DFT results

Q: What does DFT-r2SCAN give for P substituting for N in FeN2 [Pnnm] (1 in 16) (remark: doubtful: it relaxed to a cell whose proportions differ from the given one's by over 8%)?
A: The density of states within about 0.4 eV of the Fermi level is 0.361 states/eV per atom, the spin polarisation near the Fermi level is -33.34 %, the net spin moment of the cell is 13.35 μB and the largest spin moment on one atom is 1.974 μB.

Task: estimate the r2SCAN+D3(BJ) result for Sn3TaS2Se6 [P3m1].
Answer: density of states within about 0.4 eV of the Fermi level 0.206 states/eV per atom

Task: estimate the r2SCAN+SOC result for zirconium incorporated on the hafnium sublattice in HfYB4 [P-3m1] (1 out of 9).
Answer: density of states within about 0.4 eV of the Fermi level 0.215 states/eV per atom

Task: estimate the DFT-PBEsol result for Bi substituting for Te in Zr2N2Te [P63/mmc] (1 in 6).
Answer: density of states within about 0.4 eV of the Fermi level 0.166 states/eV per atom

Q: What does DFT (LDA) give for MoHfGe [Pnma]?
A: The density of states within about 0.4 eV of the Fermi level is 0.474 states/eV per atom.

Task: estimate the DFT (LDA) result for SnTi2ZrSe8 [P2].
Answer: density of states within about 0.4 eV of the Fermi level 0.316 states/eV per atom

Q: What does DFT-r2SCAN give for CrGa4 [Im-3m]?
A: The density of states within about 0.4 eV of the Fermi level is 0.211 states/eV per atom.

Task: estimate the mBEEF result for germanium incorporated on the gallium sublattice (9-fold site) in GaMg2 [P31c] (1 out of 18) (remark: doubtful: the cells may differ in a second way, such as a distortion that only some of them made, so their differences needn't come from the stated change).
Answer: density of states within about 0.4 eV of the Fermi level 0.325 states/eV per atom

Task: estimate the HLE17 result for NiPt6Co2 [Fmmm].
Answer: density of states within about 0.4 eV of the Fermi level 0.640 states/eV per atom, spin polarisation near the Fermi level -38.43 % and largest spin moment on one atom 2.145 μB

Task: estimate the DFT-PBEsol result for vanadium incorporated on the manganese sublattice in Mn2YO6 [P-31m] (1 out of 6).
Answer: density of states within about 0.4 eV of the Fermi level 0.346 states/eV per atom, spin polarisation near the Fermi level 99.92 %, net spin moment of the cell 13 μB and largest spin moment on one atom 2.253 μB

Task: estimate the DFT-r2SCAN result for a neutral zinc antisite on the magnesium site (site 3 of 3) in Zn4CuMg5 [P4/mmm] (simulation box of 40 atoms).
Answer: density of states within about 0.4 eV of the Fermi level 0.275 states/eV per atom

Q: What does DFT-PBEsol give for germanium incorporated on the nickel sublattice (site 1 of 3) in Ni2MgO4 [C2/m] (1 out of 8) (remark: doubtful: the average over energy may be far from the value at the Fermi level itself, and can even change the other way)?
A: The density of states within about 0.4 eV of the Fermi level is 0.376 states/eV per atom.

Q: What does N12 give for Ni3Ti-type Pd3Ti?
A: The density of states within about 0.4 eV of the Fermi level is 0.635 states/eV per atom.

Q: What does DFT-PBEsol give for Ga substituting for Si in Ti2CSi [P63/mmc] (5.56% Ga)?
A: The density of states within about 0.4 eV of the Fermi level is 0.363 states/eV per atom.

Task: estimate the DFT-PBEsol result for InNi2CoSb [P-6m2].
Answer: density of states within about 0.4 eV of the Fermi level 0.827 states/eV per atom

Q: What does DFT-PBEsol give for Al2PtV [P4/mmm] (remark: doubtful: the average over energy may be far from the value at the Fermi level itself, and can even change the other way)?
A: The density of states within about 0.4 eV of the Fermi level is 0.750 states/eV per atom.

Task: estimate the HLE17 result for a neutral palladium vacancy (site 1 of 2) in GaCuPd6 [P4/mmm] (simulation box of 32 atoms).
Answer: density of states within about 0.4 eV of the Fermi level 0.716 states/eV per atom

Q: What does DFT-r2SCAN give for MoMgF6 [R-3] (remark: doubtful: it relaxed to a cell whose proportions differ from the given one's by over 8%)?
A: The density of states within about 0.4 eV of the Fermi level is 0.229 states/eV per atom, the spin polarisation near the Fermi level is 100 % and the largest spin moment on one atom is 1.286 μB.

Q: What does DFT-HSE06 give for a neutral copper antisite on the cobalt site in Ni2Co3CuS8 [R3m] (simulation box of 28 atoms)?
A: The density of states within about 0.4 eV of the Fermi level is 0.275 states/eV per atom.

Q: What does DFT-r2SCAN give for a neutral platinum vacancy (site 4 of 4) in AgPt9Ta2 [P4/mmm] (simulation box of 24 atoms)?
A: The density of states within about 0.4 eV of the Fermi level is 0.388 states/eV per atom.

Task: estimate the DFT-PBEsol result for Sn substituting for Ge (site 2 of 3) in IrGe4 [P3121] (1 in 24).
Answer: density of states within about 0.4 eV of the Fermi level 0.247 states/eV per atom

Q: What does mBEEF give for TiTaSn4 [I4/mcm]?
A: The density of states within about 0.4 eV of the Fermi level is 0.586 states/eV per atom.

Q: What does DFT-r2SCAN give for Ta3Nb2Mo [Cmmm]?
A: The density of states within about 0.4 eV of the Fermi level is 1.125 states/eV per atom and the energy of mixing from Nb5Mo and Ta5Mo in the Cmmm structure is -16.70 meV/atom.

Task: estimate the DFT-r2SCAN result for a neutral rhodium antisite on the vanadium site in Rh6VZr [P4/mmm] (simulation box of 32 atoms).
Answer: density of states within about 0.4 eV of the Fermi level 0.835 states/eV per atom